Computed values

Crystal  Case  Functional  Remark  Nb 3d5/2 binding energy (referenced to the vacuum level of the adsorbate-free surface, calibrated to one measured line) [eV]
OH-terminated amorphous SiO$_{2}$ (4.1 OH nm⁻²)  Nb atom (in Cl3Nb; bonded to 3 Cl, and to 2 O of the surface) of the adsorbed product of the step O-H* + O-NbCl4* → (O)2NbCl3* + HCl (earlier: NbCl5 binds at O-H and loses Cl as HCl), coverage 0.69 per nm²  PBEsol ΔSCF on r2SCAN+rVV10 geometries  its lab check passed, but had no case like this; one small patch, and a learned potential made the glass; the surface is metastable, as it has a lower form; its calibration, in a metal, may not carry over; the product may have lower forms; less sure, as electrons probably drifted into a level that the hole pulls down; less sure for a transition metal in a compound  213.52